Simulation summary

r²SCAN gives a C vacancy near the SiO2/4H-SiC(1-100) interface (in 4H-SiC, 1.2 Å from interface 2, site coordinated by 4 Si) (remark: one site in one model; not converged with the cell's size; the same calculation in HSE06 missed its lab check) a transition level above valence band of 4H-SiC (+2/0) of 1.04 eV.